First-principles data

| Crystal | Space group | Case | Theory | Density of states within about 0.2 eV of the Fermi level [states/eV per atom] |
|---|---|---|---|---|
| Th3Si2 | P4/mbm | (1 0 1) surface plane, 7.3 Å thin film | r²SCAN+SOC | 0.851 |